Computed values

| Compound | Symmetry | Method | Volume [Å³ per atom] |
|---|---|---|---|
| Zn4Sn2SiGeO12 | R3, rhombohedral | PBE | 10.5 |
| KSn2AsBr2 | P-6m2, hexagonal | PBEsol | 30.1 |
| HfTi3N4 | Pm-3m, cubic | LDA | 9.7 |
| Ga2AlInSb4 | Pm, monoclinic | PBE | 31.7 |